DFT results

Calculations on an O vacancy with 2 N in place of 2 O beside it near the interface of amorphous HfO2 on amorphous In2O3 (1.3 Å into the a-In2O3 from interface 1) with TASK (remark: one site in one model; a metastable level in HSE06; the glass itself may hold the carrier; a nearby site is lower; a lower state of another sort isn't counted; the same calculation in HSE06 missed its lab check) yield a thermodynamic transition level ε(+4/+3) relative to the valence band maximum of amorphous In2O3 of 0.86 eV.